Relaxed structures from a DFT study of an O dangling bond (backed by two Al) near the interface of amorphous Al2O3 on monolayer MoS2

They can include metastable forms and reference structures, such as a clean host or a free molecule. Learned potentials proposed many of the starting structures, and made any amorphous part.

A reaction's end (Al60H8Mo16O94S32), relaxed in r2SCAN+rVV10:
210
Lattice="12.6898 0 0 0 10.9897 0 0 0 19.6064" pbc="T T T"
S 3.591 1.656 1.523
S 6.758 1.655 1.523
S 9.927 1.653 1.528
S 1.992 4.395 1.548
S 5.169 4.397 1.523
S 8.341 4.401 1.519
S 11.524 4.399 1.517
S 0.418 7.147 1.499
S 3.597 7.139 1.515
S 6.756 7.146 1.527
S 9.92 7.157 1.516
S 2.02 9.888 1.53
S 5.179 9.892 1.524
S 8.341 9.895 1.524
S 11.487 9.896 1.533
S 0.389 1.668 1.595
Mo 2.007 0.741 3.082
Mo 5.174 0.737 3.081
Mo 8.339 0.736 3.082
Mo 11.504 0.73 3.099
Mo 0.408 3.504 3.117
Mo 3.587 3.483 3.09
Mo 6.757 3.485 3.084
Mo 9.932 3.495 3.078
Mo 2.003 6.237 3.072
Mo 5.173 6.224 3.085
Mo 8.344 6.23 3.077
Mo 11.518 6.24 3.059
Mo 0.4 8.975 3.061
Mo 3.602 8.964 3.079
Mo 6.763 8.979 3.086
Mo 9.922 8.982 3.091
S 3.591 1.645 4.635
S 6.756 1.653 4.644
S 9.922 1.664 4.636
S 5.173 4.394 4.648
S 8.346 4.4 4.642
S 11.505 4.438 4.627
S 3.588 7.139 4.642
S 6.76 7.144 4.642
S 9.936 7.147 4.631
S 0.412 7.151 4.624
S 1.991 9.872 4.593
S 5.174 9.895 4.642
S 11.519 9.885 4.645
S 0.412 1.652 4.656
S 2.007 4.421 4.653
S 8.341 9.898 4.651
H 1.963 10.636 6.582
H 8.338 6.986 6.771
H 9.063 2.03 7.082
H 3.22 2.336 7.308
O 11.382 3.527 7.331
O 2.248 2.643 7.352
O 2.291 10.912 7.452
O 11.654 6.598 7.689
O 8.522 6.903 7.718
O 10.551 9.162 7.651
O 12.355 0.653 7.829
O 4.721 2.047 7.776
O 9.464 1.662 7.875
O 0.76 8.91 7.854
O 6.648 4.567 8.01
O 3.857 4.797 8.106
Al 12.007 4.91 8.115
O 1.077 5.354 8.054
Al 1.349 1.319 8.223
Al 11.265 2.046 8.182
Al 10.233 7.568 8.188
Al 12.002 9.885 8.215
Al 0.78 7.158 8.294
O 2.736 7.583 8.312
Al 5.253 3.614 8.402
O 4.554 9.899 8.438
Al 2.2 4.065 8.471
Al 2.532 9.386 8.467
Al 7.129 6.083 8.611
O 5.623 7.144 8.588
Al 5.162 0.62 8.694
Al 3.964 6.424 8.767
O 6.832 1.085 9.124
O 0.5 2.772 9.203
Al 8.548 1.415 9.4
Al 5.538 8.737 9.378
O 2.369 1.115 9.663
O 10.887 1.945 9.945
O 11.578 4.855 9.852
O 10.112 7.245 9.897
O 0.253 7.328 10.002
O 12.025 9.913 10.002
O 9.372 0.055 10.167
O 5.259 3.4 10.199
O 2.627 3.772 10.16
O 6.905 9.357 10.248
O 2.175 9.662 10.236
O 7.609 6.203 10.315
O 4.867 0.555 10.508
O 3.71 6.173 10.527
O 8.026 2.586 10.64
Al 1.617 2.391 10.651
Al 11.783 3.304 10.68
Al 11.231 0.3 10.815
Al 11.54 6.429 10.753
Al 6.208 1.935 10.866
O 4.667 8.576 10.902
Al 0.59 8.867 10.905
Al 3.135 0.155 10.956
Al 3.998 4.461 11.113
Al 8.246 10.117 11.093
Al 8.943 7.165 11.318
O 0.176 0.919 11.394
Al 3.435 7.566 11.644
O 0.497 3.255 11.839
Al 6.846 5.625 11.789
Al 5.642 9.96 11.758
O 9.18 8.852 11.854
O 7.068 0.192 12.002
O 10.564 3.558 12.032
O 2.621 1.683 12.146
Al 8.849 3.141 12.066
O 10.249 6.252 12.103
O 1.776 7.95 12.143
O 5.326 4.979 12.294
O 12.581 5.721 12.252
O 12.065 8.439 12.317
O 3.92 10.36 12.432
O 10.651 10.853 12.505
O 5.878 2.296 12.634
O 2.881 4.399 12.645
O 7.718 4.333 12.689
O 7.748 6.815 12.742
Al 0.766 1.552 12.918
Al 10.566 9.135 13.031
Al 1.012 4.449 13.096
Al 10.956 4.964 13.097
Al 0.475 7.19 13.136
O 8.833 1.824 13.209
O 6.222 9.038 13.2
O 4.024 7.144 13.328
Al 7.095 1.264 13.628
Al 3.22 2.722 13.622
Al 10.332 1.073 13.716
Al 6.097 3.836 13.697
O 1.428 0.049 13.806
Al 3.165 10.838 13.887
Al 3.396 5.611 14.026
O 12.015 1.569 14.091
O 1.489 2.874 14.141
Al 8.121 5.753 14.111
O 1.568 5.897 14.152
Al 4.928 8.406 14.181
O 12.194 4.368 14.311
O 9.652 4.828 14.318
O 4.348 3.904 14.493
O 9.483 8.671 14.476
O 3.758 1.311 14.67
O 12.109 7.174 14.671
O 6.891 2.637 14.831
O 6.569 5.274 14.814
Al 7.507 9.159 14.768
O 6.966 10.923 14.814
O 3.673 9.507 14.947
O 11.73 9.773 14.921
Al 0.273 10.975 15.114
O 9.793 0.454 15.225
Al 12.61 2.855 15.391
O 6.046 8.259 15.515
Al 0.077 5.666 15.668
O 8.479 6.597 15.725
O 3.659 5.89 15.825
Al 10.146 7.152 15.768
Al 9.931 4.37 16.042
Al 12.557 8.399 15.998
Al 10.053 9.822 16.035
O 10.823 2.842 16.235
O 1.16 9.658 16.235
O 0.524 1.319 16.269
Al 4.441 4.354 16.261
Al 4.104 1.457 16.422
O 11.029 5.697 16.406
O 8.269 9.643 16.441
O 0.697 4.14 16.484
Al 2.9 9.546 16.528
Al 7.045 2.775 16.598
Al 7.116 5.534 16.602
O 0.988 7.028 16.625
Al 7.091 0.041 16.657
Al 9.873 1.421 16.692
O 3.375 3.033 16.829
O 8.359 4.155 16.788
O 10.916 8.371 16.782
O 5.759 1.338 16.896
O 5.93 4.111 17.061
Al 2.659 6.638 17.127
O 3.035 0.22 17.219
O 8.184 1.462 17.155
Al 5.595 8.098 17.208
O 3.661 8.162 17.342
O 10.599 0.023 17.489
Al 1.987 3.841 17.628
Al 1.38 0.799 17.692
O 6.348 6.67 17.693
O 5.972 9.81 17.705
H 11.365 10.888 18.08
O 2.641 5.308 18.219
H 5.456 10.251 18.39
O 1.54 2.377 18.566
O 0.372 10.852 18.732
H 0.543 9.94 18.967
H 1.027 2.382 19.396

A reaction's end (Al60H8Mo16O94S32), relaxed in r2SCAN+rVV10:
210
Lattice="12.6898 0 0 0 10.9897 0 0 0 19.6064" pbc="T T T"
S 3.587 1.67 1.529
S 6.755 1.668 1.526
S 9.925 1.667 1.533
S 5.165 4.411 1.529
S 8.339 4.414 1.524
S 11.522 4.412 1.524
S 0.414 7.159 1.505
S 3.593 7.151 1.52
S 6.754 7.159 1.532
S 9.918 7.17 1.522
S 2.016 9.902 1.535
S 5.176 9.905 1.527
S 8.338 9.908 1.529
S 11.484 9.91 1.538
S 0.387 1.682 1.6
S 1.988 4.407 1.554
Mo 8.336 0.749 3.086
Mo 11.502 0.743 3.104
Mo 2.004 0.755 3.088
Mo 5.169 0.751 3.084
Mo 0.405 3.517 3.125
Mo 3.583 3.496 3.097
Mo 6.755 3.498 3.087
Mo 9.93 3.508 3.083
Mo 2 6.249 3.078
Mo 5.17 6.238 3.089
Mo 8.341 6.243 3.082
Mo 11.515 6.252 3.066
Mo 0.396 8.987 3.067
Mo 3.599 8.977 3.082
Mo 6.76 8.993 3.09
Mo 9.92 8.996 3.095
S 3.587 1.66 4.643
S 6.753 1.666 4.646
S 9.92 1.677 4.64
S 8.343 4.414 4.646
S 11.501 4.449 4.636
S 0.409 7.163 4.63
S 3.584 7.153 4.646
S 6.757 7.159 4.646
S 9.933 7.16 4.636
S 1.988 9.884 4.596
S 5.17 9.909 4.645
S 11.516 9.899 4.65
S 0.409 1.666 4.664
S 2.004 4.432 4.662
S 5.171 4.408 4.652
S 8.339 9.912 4.655
H 2.077 10.634 6.557
H 8.365 6.985 6.771
H 9.154 2.033 7.078
O 11.386 3.529 7.334
O 2.264 2.644 7.353
H 3.712 2.172 7.494
O 2.352 10.89 7.451
O 10.572 9.154 7.643
O 11.675 6.59 7.704
O 8.545 6.902 7.72
O 12.393 0.643 7.818
O 4.706 2.034 7.788
O 9.523 1.655 7.882
O 0.768 8.901 7.861
O 6.708 4.548 8.021
O 3.921 4.807 8.09
Al 12.033 4.895 8.126
O 1.103 5.351 8.056
Al 1.401 1.339 8.162
Al 11.347 2.06 8.23
Al 10.257 7.566 8.195
Al 12.016 9.893 8.209
Al 0.781 7.147 8.3
O 2.753 7.582 8.307
Al 5.298 3.653 8.431
Al 2.26 4.058 8.382
O 4.614 9.879 8.428
Al 2.513 9.372 8.468
Al 7.165 6.079 8.615
O 5.648 7.125 8.594
Al 5.207 0.561 8.722
Al 3.978 6.43 8.768
O 6.841 1.135 9.076
O 0.398 2.724 9.236
Al 8.589 1.424 9.394
Al 5.562 8.713 9.386
O 2.364 1.116 9.651
O 11.576 4.851 9.86
O 10.118 7.248 9.905
O 10.833 1.932 9.979
O 0.261 7.325 10.01
O 12.021 9.906 9.999
O 2.609 3.773 10.11
O 9.36 0.029 10.157
O 5.251 3.383 10.194
O 2.184 9.659 10.236
O 7.62 6.2 10.323
O 6.909 9.362 10.258
O 4.876 0.558 10.501
O 3.705 6.169 10.52
Al 1.593 2.395 10.618
O 8.023 2.573 10.649
Al 11.771 3.291 10.683
Al 11.221 0.286 10.819
Al 11.545 6.424 10.756
Al 6.22 1.932 10.878
O 4.675 8.563 10.902
Al 0.588 8.87 10.907
Al 3.127 0.169 10.951
Al 3.971 4.454 11.1
Al 8.251 10.112 11.11
Al 8.95 7.164 11.328
O 0.165 0.897 11.402
Al 3.434 7.562 11.642
O 0.492 3.244 11.84
Al 6.843 5.626 11.793
Al 5.642 9.951 11.763
O 9.18 8.846 11.873
O 7.061 0.195 12.001
O 10.559 3.558 12.043
O 2.619 1.685 12.13
Al 8.847 3.138 12.073
O 10.253 6.252 12.111
O 1.779 7.951 12.146
O 5.32 4.969 12.274
O 12.583 5.717 12.254
O 12.069 8.44 12.322
O 3.923 10.366 12.42
O 10.633 10.848 12.508
O 5.872 2.294 12.635
O 2.874 4.393 12.629
O 7.712 4.33 12.69
O 7.745 6.813 12.748
Al 0.764 1.551 12.908
Al 1.008 4.442 13.092
Al 10.954 4.963 13.103
Al 0.478 7.186 13.136
Al 10.574 9.133 13.05
O 8.827 1.823 13.217
O 6.22 9.034 13.204
O 4.028 7.135 13.323
Al 7.09 1.263 13.634
Al 3.217 2.715 13.612
Al 10.329 1.072 13.718
Al 6.09 3.834 13.694
O 1.432 0.049 13.802
Al 3.167 10.831 13.88
Al 3.393 5.603 14.021
O 12.014 1.563 14.09
O 1.49 2.87 14.138
Al 8.116 5.749 14.116
O 1.57 5.888 14.148
Al 4.929 8.394 14.183
O 12.191 4.364 14.313
O 9.647 4.827 14.322
O 4.338 3.904 14.484
O 9.479 8.661 14.489
O 3.761 1.306 14.661
O 12.113 7.168 14.669
O 6.879 2.635 14.833
O 6.56 5.272 14.812
Al 7.507 9.153 14.776
O 6.966 10.918 14.816
O 3.672 9.498 14.939
O 11.725 9.767 14.907
Al 0.269 10.971 15.104
O 9.791 0.45 15.228
Al 12.608 2.849 15.389
O 6.045 8.254 15.518
Al 0.073 5.661 15.669
O 8.47 6.592 15.732
O 3.659 5.889 15.82
Al 10.135 7.151 15.776
Al 9.926 4.367 16.045
Al 12.556 8.393 15.993
Al 10.05 9.819 16.04
O 10.819 2.839 16.235
O 1.156 9.651 16.222
O 0.519 1.312 16.265
Al 4.435 4.351 16.256
Al 4.101 1.451 16.415
O 11.024 5.695 16.407
O 8.266 9.64 16.448
O 0.693 4.133 16.485
Al 2.896 9.54 16.52
Al 7.039 2.772 16.599
Al 7.107 5.529 16.605
O 0.986 7.021 16.625
Al 7.087 0.037 16.661
Al 9.87 1.417 16.694
O 3.37 3.026 16.82
O 8.352 4.151 16.789
O 10.918 8.37 16.781
O 5.754 1.333 16.895
O 5.922 4.107 17.059
Al 2.657 6.632 17.123
O 3.03 0.214 17.21
O 8.18 1.459 17.155
Al 5.59 8.094 17.211
O 3.656 8.158 17.338
O 10.597 0.02 17.491
Al 1.986 3.833 17.626
Al 1.377 0.793 17.688
O 6.339 6.665 17.697
O 5.967 9.805 17.707
H 11.365 10.884 18.079
O 2.645 5.3 18.212
H 5.451 10.246 18.392
O 1.542 2.37 18.564
O 0.365 10.847 18.724
H 0.542 9.944 18.986
H 1.033 2.372 19.398

A reaction's end (Al60H8Mo16O94S32), relaxed in HSE06+D3(BJ):
210
Lattice="12.6898 0 0 0 10.9897 0 0 0 19.6064" pbc="T T T"
S 0.403 1.732 1.63
S 3.603 1.718 1.568
S 6.769 1.716 1.568
S 9.94 1.715 1.575
S 2.004 4.457 1.592
S 5.181 4.458 1.569
S 8.354 4.461 1.567
S 11.536 4.461 1.567
S 0.429 7.206 1.552
S 3.607 7.198 1.564
S 6.768 7.205 1.574
S 9.933 7.217 1.566
S 2.028 9.948 1.577
S 5.191 9.953 1.568
S 8.354 9.955 1.571
S 11.499 9.956 1.581
Mo 2.018 0.804 3.105
Mo 5.184 0.798 3.105
Mo 8.35 0.797 3.107
Mo 11.518 0.792 3.123
Mo 3.599 3.544 3.115
Mo 6.769 3.545 3.11
Mo 0.42 3.564 3.141
Mo 9.945 3.555 3.107
Mo 2.015 6.297 3.102
Mo 5.184 6.284 3.111
Mo 8.356 6.289 3.105
Mo 11.53 6.299 3.091
Mo 0.411 9.034 3.092
Mo 3.613 9.025 3.103
Mo 6.774 9.04 3.111
Mo 9.935 9.043 3.119
S 3.602 1.707 4.638
S 6.766 1.713 4.648
S 9.934 1.723 4.64
S 8.357 4.46 4.648
S 11.518 4.495 4.638
S 0.424 7.211 4.634
S 3.599 7.202 4.648
S 6.771 7.205 4.647
S 9.947 7.206 4.638
S 2.004 9.937 4.598
S 5.186 9.956 4.646
S 0.425 1.713 4.657
S 2.019 4.478 4.659
S 5.184 4.455 4.652
S 11.53 9.948 4.651
S 8.352 9.959 4.656
H 1.978 10.623 6.599
H 8.335 6.976 6.785
H 9.056 1.98 7.08
H 3.217 2.316 7.337
O 11.393 3.501 7.337
O 2.251 2.619 7.375
O 2.275 10.886 7.479
O 11.659 6.563 7.7
O 8.52 6.884 7.726
O 10.565 9.126 7.668
O 12.351 0.632 7.844
O 4.725 2.033 7.791
O 9.459 1.64 7.879
O 0.756 8.88 7.872
O 6.632 4.561 8.019
O 3.851 4.781 8.123
Al 12.015 4.876 8.13
O 1.079 5.33 8.071
Al 1.341 1.301 8.242
Al 11.257 2.023 8.181
Al 10.242 7.535 8.196
Al 12.005 9.861 8.231
Al 0.772 7.129 8.309
O 2.73 7.563 8.328
Al 5.248 3.6 8.416
O 4.554 9.89 8.439
Al 2.2 4.042 8.488
Al 2.512 9.362 8.486
Al 7.12 6.071 8.619
O 5.613 7.132 8.597
Al 5.162 0.607 8.706
Al 3.957 6.406 8.781
O 6.831 1.073 9.137
O 0.504 2.756 9.215
Al 8.55 1.397 9.408
Al 5.52 8.725 9.38
O 2.359 1.095 9.679
O 10.878 1.922 9.938
O 11.579 4.819 9.858
O 10.11 7.205 9.899
O 0.239 7.302 10.009
O 12.032 9.901 10.015
O 9.366 0.033 10.168
O 5.26 3.382 10.206
O 2.633 3.747 10.17
O 6.882 9.349 10.248
O 2.163 9.644 10.247
O 7.601 6.188 10.318
O 4.863 0.536 10.513
O 3.705 6.153 10.536
O 8.032 2.571 10.637
Al 1.617 2.374 10.662
Al 11.792 3.266 10.681
Al 11.228 0.285 10.814
Al 11.534 6.391 10.752
Al 6.217 1.919 10.862
O 4.648 8.564 10.898
Al 0.582 8.837 10.909
Al 3.131 0.134 10.957
Al 4.001 4.442 11.115
Al 8.234 10.096 11.085
Al 8.943 7.136 11.317
O 0.153 0.938 11.391
Al 3.423 7.551 11.641
Al 5.636 9.956 11.74
O 0.503 3.247 11.841
Al 6.846 5.607 11.789
O 9.172 8.828 11.834
O 7.067 0.178 11.99
O 10.567 3.529 12.025
Al 8.853 3.121 12.063
O 10.248 6.225 12.1
O 1.763 7.923 12.135
O 2.615 1.663 12.152
O 12.572 5.696 12.247
O 5.327 4.964 12.289
O 12.06 8.418 12.315
O 3.914 10.345 12.426
O 10.649 10.828 12.494
O 5.891 2.279 12.62
O 2.88 4.379 12.644
O 7.72 4.314 12.674
O 7.752 6.79 12.736
Al 0.758 1.546 12.916
Al 10.556 9.112 13.01
Al 1.009 4.433 13.095
Al 10.959 4.935 13.083
Al 0.463 7.163 13.124
O 8.84 1.801 13.195
O 6.218 9.028 13.175
O 4.014 7.135 13.32
Al 7.102 1.251 13.606
Al 3.206 2.711 13.618
Al 10.335 1.049 13.701
Al 6.098 3.812 13.68
O 1.417 0.039 13.79
Al 3.152 10.839 13.868
Al 3.393 5.595 14.007
O 12.01 1.553 14.082
O 1.481 2.86 14.136
Al 8.128 5.718 14.091
O 1.563 5.882 14.131
Al 4.917 8.412 14.149
O 12.191 4.349 14.301
O 9.654 4.792 14.296
O 4.35 3.881 14.473
O 9.479 8.655 14.45
O 3.746 1.303 14.657
O 12.097 7.153 14.655
Al 7.498 9.15 14.738
O 6.893 2.616 14.808
O 6.574 5.247 14.793
O 6.963 10.909 14.784
O 3.668 9.508 14.922
O 11.725 9.758 14.911
Al 0.27 10.955 15.101
O 9.79 0.434 15.204
Al 12.599 2.836 15.38
O 6.037 8.251 15.477
Al 0.067 5.647 15.651
O 8.49 6.563 15.694
Al 10.151 7.129 15.733
O 3.65 5.857 15.802
Al 9.926 4.35 16.019
Al 12.548 8.382 15.977
Al 10.046 9.798 16.003
O 10.813 2.82 16.22
Al 4.446 4.332 16.231
O 1.159 9.633 16.196
O 0.515 1.3 16.254
Al 4.099 1.441 16.402
O 11.024 5.673 16.384
O 8.26 9.627 16.404
O 0.69 4.12 16.466
Al 2.891 9.532 16.497
Al 7.086 0.025 16.62
Al 7.043 2.755 16.569
Al 7.116 5.509 16.571
O 0.978 7.008 16.597
Al 9.865 1.396 16.667
O 3.378 3.02 16.81
O 8.356 4.133 16.765
O 10.905 8.347 16.752
O 5.754 1.316 16.867
O 5.93 4.088 17.035
O 8.176 1.441 17.125
Al 2.648 6.618 17.092
O 3.023 0.205 17.194
Al 5.59 8.078 17.163
O 3.652 8.142 17.298
O 10.583 -0.001 17.467
Al 1.989 3.83 17.599
O 6.343 6.653 17.644
Al 1.377 0.795 17.675
O 5.971 9.781 17.675
H 11.353 10.861 18.045
O 2.624 5.299 18.192
H 5.48 10.209 18.379
O 1.552 2.372 18.55
O 0.357 10.852 18.694
H 0.607 10.037 19.121
H 1.038 2.378 19.373

A reaction's end (Al60H8Mo16O94S32), relaxed in HSE06+D3(BJ):
210
Lattice="12.6898 0 0 0 10.9897 0 0 0 19.6064" pbc="T T T"
S 0.394 1.748 1.635
S 3.592 1.734 1.574
S 6.76 1.731 1.573
S 9.931 1.729 1.581
S 1.993 4.47 1.599
S 5.17 4.473 1.576
S 8.345 4.476 1.572
S 11.527 4.475 1.575
S 0.419 7.22 1.559
S 3.597 7.211 1.57
S 6.758 7.22 1.58
S 9.924 7.231 1.573
S 2.017 9.964 1.585
S 5.181 9.967 1.572
S 8.345 9.969 1.577
S 11.49 9.971 1.588
Mo 2.008 0.82 3.112
Mo 5.173 0.812 3.108
Mo 8.341 0.811 3.112
Mo 11.509 0.807 3.129
Mo 0.411 3.578 3.149
Mo 3.588 3.558 3.123
Mo 6.759 3.56 3.115
Mo 9.935 3.57 3.113
Mo 2.005 6.31 3.109
Mo 5.174 6.299 3.118
Mo 8.346 6.304 3.111
Mo 11.521 6.312 3.099
Mo 0.4 9.048 3.099
Mo 3.603 9.039 3.108
Mo 6.764 9.055 3.116
Mo 9.925 9.057 3.125
S 3.592 1.722 4.646
S 9.924 1.737 4.646
S 11.508 4.508 4.647
S 0.414 7.224 4.641
S 9.937 7.22 4.645
S 1.995 9.951 4.601
S 5.175 9.971 4.65
S 0.415 1.728 4.666
S 6.756 1.727 4.651
S 2.009 4.491 4.669
S 5.175 4.469 4.658
S 8.347 4.474 4.654
S 3.589 7.216 4.654
S 6.762 7.221 4.653
S 8.342 9.974 4.662
S 11.52 9.963 4.657
H 2.102 10.616 6.577
H 8.37 6.964 6.785
H 9.154 1.957 7.068
O 11.4 3.502 7.337
O 2.268 2.618 7.375
H 3.739 2.144 7.519
O 2.341 10.857 7.481
O 11.68 6.55 7.717
O 8.546 6.879 7.729
O 10.584 9.117 7.663
O 12.395 0.619 7.833
O 4.723 2.019 7.803
O 9.528 1.626 7.885
O 0.757 8.865 7.878
O 6.698 4.542 8.03
O 3.919 4.791 8.105
Al 12.042 4.857 8.143
O 1.107 5.324 8.073
Al 1.399 1.32 8.18
Al 11.348 2.037 8.23
Al 10.266 7.532 8.206
Al 12.016 9.869 8.228
Al 0.769 7.112 8.315
O 2.748 7.562 8.321
Al 5.298 3.643 8.446
Al 2.264 4.031 8.394
O 4.653 9.874 8.413
Al 2.475 9.339 8.485
Al 7.16 6.067 8.625
O 5.643 7.109 8.603
Al 5.23 0.543 8.732
Al 3.975 6.414 8.782
O 6.855 1.127 9.096
O 0.397 2.705 9.248
Al 8.611 1.412 9.41
Al 5.557 8.702 9.383
O 2.352 1.095 9.669
O 11.577 4.813 9.868
O 10.118 7.208 9.909
O 10.82 1.911 9.97
O 0.248 7.296 10.018
O 12.03 9.892 10.014
O 2.617 3.748 10.117
O 9.362 0.006 10.165
O 5.257 3.366 10.2
O 2.172 9.64 10.244
O 7.615 6.185 10.328
O 6.897 9.349 10.264
O 4.878 0.538 10.502
O 3.703 6.15 10.528
Al 1.594 2.379 10.628
O 8.038 2.563 10.65
Al 11.78 3.25 10.687
Al 11.218 0.27 10.82
Al 11.539 6.383 10.757
Al 3.129 0.148 10.948
Al 6.239 1.917 10.871
O 4.659 8.554 10.889
Al 0.58 8.836 10.913
Al 3.975 4.435 11.1
Al 8.246 10.09 11.108
Al 8.953 7.136 11.33
O 0.137 0.92 11.4
Al 3.426 7.549 11.635
Al 5.639 9.947 11.741
O 0.502 3.238 11.841
Al 6.845 5.609 11.794
O 9.179 8.822 11.861
O 7.065 0.182 11.989
O 10.567 3.527 12.041
O 2.615 1.665 12.134
Al 8.856 3.121 12.075
O 10.253 6.222 12.109
O 1.77 7.924 12.136
O 5.323 4.953 12.27
O 12.576 5.692 12.25
O 12.068 8.418 12.322
O 3.919 10.35 12.41
O 10.634 10.824 12.501
O 5.89 2.277 12.619
O 2.876 4.371 12.625
O 7.716 4.312 12.679
O 7.751 6.788 12.745
Al 0.759 1.545 12.905
Al 10.572 9.112 13.038
Al 1.008 4.426 13.092
Al 10.961 4.934 13.091
Al 0.471 7.158 13.123
O 8.836 1.801 13.207
O 6.219 9.026 13.176
O 4.022 7.127 13.311
Al 7.099 1.25 13.612
Al 3.205 2.704 13.606
Al 10.334 1.049 13.705
Al 6.093 3.81 13.676
O 1.422 0.039 13.783
Al 3.155 10.832 13.857
Al 3.395 5.588 13.998
O 12.011 1.547 14.082
O 1.484 2.856 14.131
Al 8.124 5.713 14.098
O 1.57 5.874 14.125
Al 4.921 8.401 14.149
O 12.193 4.345 14.305
O 9.651 4.791 14.301
O 4.343 3.881 14.462
O 9.477 8.642 14.467
O 3.752 1.297 14.644
O 12.103 7.144 14.652
Al 7.5 9.143 14.745
O 6.882 2.614 14.81
O 6.566 5.244 14.792
O 6.965 10.903 14.786
O 3.669 9.5 14.911
O 11.721 9.748 14.891
Al 0.267 10.95 15.087
O 9.792 0.428 15.208
Al 12.6 2.829 15.378
O 6.039 8.246 15.478
Al 0.063 5.64 15.654
O 8.482 6.556 15.704
Al 10.14 7.127 15.742
O 3.653 5.856 15.793
Al 9.922 4.346 16.023
Al 12.549 8.373 15.97
Al 10.043 9.794 16.011
O 0.512 1.291 16.25
O 10.81 2.816 16.221
Al 4.441 4.328 16.225
O 1.155 9.624 16.178
Al 4.097 1.435 16.392
O 11.019 5.672 16.386
O 8.258 9.623 16.412
O 0.687 4.113 16.468
Al 2.887 9.526 16.484
Al 7.083 0.02 16.624
Al 7.038 2.751 16.57
Al 7.108 5.503 16.574
O 0.978 7 16.596
Al 9.864 1.392 16.67
O 3.375 3.012 16.799
O 8.35 4.127 16.766
O 10.91 8.346 16.751
O 5.75 1.31 16.866
O 5.923 4.083 17.033
O 8.173 1.437 17.125
Al 2.649 6.611 17.086
O 3.02 0.198 17.182
Al 5.585 8.074 17.165
O 3.649 8.138 17.29
O 10.583 10.983 17.47
Al 1.99 3.822 17.596
O 6.334 6.647 17.647
Al 1.377 0.789 17.669
O 5.967 9.777 17.676
H 11.354 10.853 18.046
O 2.633 5.29 18.183
H 5.473 10.206 18.378
O 1.555 2.363 18.547
O 0.356 10.841 18.682
H 0.615 10.049 19.145
H 1.042 2.369 19.372
